According to HSE06 ΔSCF, a Zn atom (bonded to 3 O at 1.84 to 2.02 Å; 3.5 Å from the defect's centre; 0.3 Å into the amorphous In3GaZn2O8 from the interface) at an In vacancy with added 2 H (charge -1; 2.0 Å into the amorphous In3GaZn2O8 from the interface) in a stack of a-Al2O3/a-In3GaZn2O8 stack (remark: atoms' shifts narrowly missed their lab check; one small model of the interface) has a ΔEB(Zn 2p) relative to the same atom in the defect-free system of -0.21 eV. At the r2SCAN+rVV10 level, the reaction Si-H + CH3OH → Si-OCH3 + H2 of one molecule with one Si-H bond in a-SiC:H with 42 at.% H (modeled as Si40C44H60) (at one 1.49 Å bond picked for a low transition state, with the attacked Si bonded to 1 H and 3 C, and the leaving H to 1 Si, at the transition state) (remark: the glass is a bond-switching model) shows a q_Bader(attacked Si) of 2.81 e, a leaving H Bader charge of -0.57 e, a Bader charge of the molecule-derived O of -1.32 e and a Bader charge on the transferred H atom of 0.54 e. According to G0W0@ωB97X-D3(BJ)//ωB97X-D3(BJ), gaseous Al(allyl)Me2 (name: (allyl)dimethylaluminium) (remark: not checked against measurements) has a binding energy of occupied level 8, counted from the highest, with levels of like energy grouped of 16.4 eV, a binding energy of occupied level 9, counted from the highest, with levels of like energy grouped of 18.7 eV, a binding energy of occupied level 10, counted from the highest, with levels of like energy grouped of 21.6 eV, a binding energy of occupied level 11, counted from the highest, with levels of like energy grouped of 21.9 eV and a binding energy of occupied level 12, counted from the highest, with levels of like energy grouped of 25.4 eV. At the r²SCAN level, an O atom (bonded to 1 In and 3 Zn; 2.71 Å from the defect) at an O vacancy with one H 2.2 Å away (charge -1; as H on metal; the missing O was bonded to 1 Ga and 2 Zn; the metals nearest to the vacant site are Zn at 1.6 Å, Ga at 1.7 Å, Zn at 1.7 Å, Zn at 2.7 Å and Zn at 3.3 Å) in InGaZnO4 (amorphous) (remark: not checked against measurements; a learned potential made the glass; it may ionize in a larger cell; metals trap two of the electrons, and in HSE06 such forms are almost never as stable as charge +1; without the cell's charged background, about 0.2 eV higher per unit of positive charge; with the core hole its sign may differ) shows an initial-state O 1s core-level binding energy shift relative to the O average in the defect-free film of 0.55 eV and an initial-state contribution to the O 1s binding energy shift, referenced to the same atom with no defect present of 0.22 eV. According to r²SCAN, a beryllium–chlorine defect pair (Be_Ga–Cl_O) in beta-Ga2O3 (charge +2, on the O site with 3 Ga at 1.84 to 1.94 Å and the Ga site with 4 O at 1.84 to 1.87 Å) (remark: such values missed their lab check; the ground state's spin is unsure) has an O 1s XPS binding energy shift from the pristine host (initial-state approximation, one atom 3.8 Å away from the defect center) of 0.49 eV, an O 1s XPS binding energy shift from the pristine host (initial-state approximation, one atom 3.9 Å away from the defect center) of 0.45 eV, an initial-state O 1s core-level binding energy shift relative to the defect-free crystal for an atom 4.0 Å from the defect center (4th highest value among 4 inequivalent site types at that distance) of 0.43 eV, an O 1s EB(defective) − EB(pristine), initial state only, single atom, 3rd highest value of 4 kinds of site at 4.0 Å from the defect centre of 0.91 eV, an O 1s BE shift vs. defect-free bulk in the initial-state approximation (single atom 4.0 Å from the defect centre, 2nd highest in value of 4 environments at this distance) of 1.05 eV and an O 1s binding energy shift from the defect-free crystal in the initial-state approximation, for one atom 4.0 Å from the defect centre (highest value of 4 site types at this distance) of 1.14 eV. According to LAK ΔSCF on r2SCAN geometries, an In atom (neighbours O at 2.09, 2.14, 2.14, 2.19, 2.30 and 2.49 Å; nearest metal Ga at 3.25 Å; 2.03 Å from the defect) at an O vacancy (charge +2; the missing O was bonded to 2 In and 1 Ga; nearest metals In at 2.0 Å, In at 2.1 Å, Ga at 2.4 Å, In at 2.9 Å and Ga at 3.4 Å) in amorphous indium gallium oxide with an atomic In:Ga ratio of 2:1 (remark: not checked against measurements; a learned potential made the glass; includes a lasting rearrangement of the glass; without the cell's charged background, about 0.2 eV higher per unit of positive charge) has an In 3d core-level shift (CLS) from the mean In binding energy in the pristine film of 0.07 eV. At the TASK level, interstitial O near the interface of SiO2 on Si(111) (0.5 Å into the Si from interface 2, bonded to 2 Si at charge 0) (remark: one site in one model; shallow levels aren't counted) shows a stable charge state throughout the Si band gap of 0.00 e. According to HSE06-D3(BJ)//r2SCAN+rVV10, the reaction O-AlMe(OiPr)* + O → O-AlMe(OCMe2)* + OH (hydrogen abstraction by a radical; following O-H* + AlMe2(OiPr) → O-AlMe(OiPr)* + CH4; the grafted Al is bonded to one O and one OH of the surface) on α-Al2O3(0001) hydroxylated to 15.3 bridging OH/nm² (1.37 nm² cell) (remark: not checked against measurements; other bonds change too) has a reaction energy with reactants and products at infinite separation of -0.48 eV.